Calculated properties

near-interface Si dangling bond with three Si back-bonds at Al₂O₃/Si(001), 0.9 Å into the Si from interface 1, the upper (001) face of Si against Al2O3, total charge -1, reaction: Si-H + H in a bond of the channel → bare Si + H2 | HSE06 + transition-state theory with a kT/h prefactor (remark: one path at one site in one model; the bonds that change differ from those named; this method missed its lab check) | log10 kf (kf in s⁻¹, ZPE-corrected) at 125 °C: -11.7 | log10 kf (kf in s⁻¹, ZPE-corrected) at 400 °C: -1.4
Ge dangling bond backed by two Si and one Ge near the interface of SiO₂ on relaxed Si₀.₅Ge₀.₅(001), 0.5 Å into the Si0.5Ge0.5 from interface 2, total charge 0, reaction: Ge-H → bare Ge + H on a nearby anion | HSE06 + transition-state theory with a kT/h prefactor (remark: one path at one site in one model; this method missed its lab check) | log10 kf (kf in s⁻¹, ZPE-corrected) at 125 °C: -10.9 | log10 kf (kf in s⁻¹, ZPE-corrected) at 400 °C: -1.0
Si dangling bond back-bonded to three O atoms near the SiO₂/Si(001) interface, 3.1 Å into the amorphous SiO2 from interface 1, total charge 0, reaction: Si• + HF → Si-F + H | HISS + transition-state theory with a kT/h prefactor (remark: one path at one site in one model; not checked against measurements) | log10 kf (kf in s⁻¹, ZPE-corrected) at 125 °C: 2.0 | log10 kf (kf in s⁻¹, ZPE-corrected) at 400 °C: 6.7
As(Ga)3 dangling-bond defect near the GaAs(110)/HfO₂ interface, 1.3 Å into the GaAs from interface 1, the upper (110) face of GaAs against HfO2, total charge +1, reaction: As-H + H in a bond of the channel → bare As + H2 | HSE06 + transition-state theory with a kT/h prefactor (remark: one path at one site in one model; the bonds that change differ from those named; not checked against measurements) | log10 kf (kf in s⁻¹, ZPE-corrected) at 125 °C: -10.3 | log10 kf (kf in s⁻¹, ZPE-corrected) at 400 °C: -0.6
non-defective Si-O bond near the SiO₂-on-GaN interface (polar faces), 1.3 Å into the amorphous SiO2 from interface 1, the Ga face, (0001), of GaN against SiO2, total charge 0, reaction: Si-O + NH3 → Si-NH2 + H-O | r²SCAN+rVV10 + transition-state theory with a kT/h prefactor (remark: one path at one site in one model; not checked against measurements) | log10 kf (kf in s⁻¹, ZPE-corrected) at 125 °C: -29.0 | log10 kf (kf in s⁻¹, ZPE-corrected) at 400 °C: -11.6 | log10 k_−1 (k_−1 in s⁻¹, reverse step, ZPE-corrected) at 125 °C: -25.0 | log10 k_−1 (k_−1 in s⁻¹, reverse step, ZPE-corrected) at 400 °C: -9.3
V_O defect in the interface region of GeO₂ on Ge(001), 2.1 Å into the amorphous GeO2 from interface 1, total charge 0, reaction: Ge-Ge + HF → Ge-F + H-Ge | HISS + transition-state theory with a kT/h prefactor (remark: one path at one site in one model; the reactants have a lower arrangement; not checked against measurements) | log10 kf (kf in s⁻¹, ZPE-corrected) at 125 °C: -14.9 | log10 kf (kf in s⁻¹, ZPE-corrected) at 400 °C: -3.3
C dangling bond (three Si back bonds) near the interface of SiO₂ with the polar faces of 4H-SiC, 0.8 Å into the 4H-SiC from interface 2, the C face, (000-1), of 4H-SiC against SiO2, total charge 0, reaction: C• + NH3 → C-NH2 + H | LC-ωPBE + transition-state theory with a kT/h prefactor (remark: one path at one site in one model; not checked against measurements) | log10 kf (kf in s⁻¹, ZPE-corrected) at 125 °C: -9.8 | log10 kf (kf in s⁻¹, ZPE-corrected) at 400 °C: -0.3 | log10 k_−1 (k_−1 in s⁻¹, reverse step, ZPE-corrected) at 125 °C: -1.7 | log10 k_−1 (k_−1 in s⁻¹, reverse step, ZPE-corrected) at 400 °C: 4.5
an O vacancy near the interface of HfSiO4 on Si(001), 2.7 Å into the amorphous HfSiO4 from interface 1, the upper (001) face of Si against HfSiO4, total charge +1, reaction: H in the O vacancy → the vacancy + H on a nearby anion | HSE06 + transition-state theory with a kT/h prefactor (remark: one path at one site in one model; not checked against measurements) | log10 kf (kf in s⁻¹, ZPE-corrected) at 125 °C: -9.7 | log10 kf (kf in s⁻¹, ZPE-corrected) at 400 °C: -0.2